Simulation summary

MgPd5 in Cmmm, -1.2% biaxial strain in the (001) plane by HSE06 => cell volume per atom 15.0 Å³ per atom
tetragonal GaAl3N4 in P-4m2, no. 115, biaxially strained by -1.2% in the (001) plane by r2SCAN => cell volume per atom 10.5 Å³ per atom
orthorhombic MgZnO2 in Pmmn, no. 59, biaxially strained by +0.75% in the (100) plane by PET-OMat-S (machine-learned potential) => cell volume per atom 10.0 Å³ per atom
triclinic Zn2Ge2P2SbAs in P1, no. 1, biaxially strained by +0.8% in the (001) plane by r2SCAN+D3(BJ)-ATM => cell volume per atom 22.4 Å³ per atom
trigonal InGa3N3As in P3m1, no. 156 by BEEF-vdW => cell volume per atom 15.7 Å³ per atom
orthorhombic KNa2P in Immm, no. 71 by LDA => cell volume per atom 21.6 Å³ per atom
tetragonal Sr2AuO4 in I4/mmm, no. 139 by PBEsol => cell volume per atom 14.6 Å³ per atom
orthorhombic Ir2PtCuAl4 in C222, no. 21 by HSE06 => cell volume per atom 13.7 Å³ per atom